Simulation summary

Task: estimate the DFT (r2SCAN) result for the (111) surface of CuZn (Pm-3m) (16.9 Å slab, with a stepped cut in a cell of 4.13 × 7.15 Å, for the Zn atom 0.63 Å below the outermost atom) (remark: may depend on the slab's thickness).
Answer: Bader charge 0.19 e and minimum Zn-Cu distance 2.513 Å

Q: What does DFT (r2SCAN) give for the (0001) surface of ZnO (P63mc) (wurtzite structure, 20.9 Å slab, with a stepped cut in a cell of 6.48 × 6.48 Å at 60°, on one of the slab's two faces, for the Zn atom 2.20 Å below the outermost atom) (remark: may depend on the slab's thickness)?
A: The Bader charge is 1.26 e and the minimum Zn-O distance is 1.947 Å.

Task: estimate the DFT (r2SCAN) result for the (10-10) face of Al3Pd2 (P-3m1) (D513 structure, 18.2 Å slab, cut between atomic planes 1.22 Å apart, with Al outermost on one side and Pd and Al on the other, reconstructed in a cell of 5.16 × 8.43 Å, on the side cut with Pd and Al outermost, for the Al atom 0.99 Å below the outermost atom).
Answer: Bader charge 1.76 e and minimum Al-Pd distance 2.514 Å

Task: estimate the DFT (r2SCAN) result for the (0001) face of SZn (P63mc) (wurtzite, 18.8 Å thick slab, stepped cleavage in a 7.62 × 7.62 Å surface cell with a 60° cell angle, Zn atom 2.40 Å beneath the topmost atom of one of the two surfaces) (remark: may depend on the slab's thickness).
Answer: Bader charge 0.93 e and minimum Zn-S distance 2.328 Å

Q: What does DFT (r2SCAN) give for the (100) face of AlFe (Pm-3m) (17.0 Å asymmetric slab, cleavage between layers 1.42 Å apart, Fe outermost on one side, Al on the other, 5.68 Å by 5.68 Å reconstructed cell, for the Al at depth 1.41 Å on the Fe-terminated side) (remark: a lower, probably false magnetic state was set aside)?
A: The Bader charge is 1.83 e and the minimum Al-Fe distance is 2.448 Å.

Q: What does DFT (r2SCAN) give for the (311) face of Pt (Fm-3m) (Pt atom 2.26 Å beneath the outermost atom of a slab with a stepped cut, thickness 15.4 Å, in-plane cell 2.79 Å × 9.24 Å) (remark: a lower, probably false magnetic state was set aside)?
A: The Bader charge is 0.07 e and the nearest-neighbor Pt-Pt distance is 2.699 Å.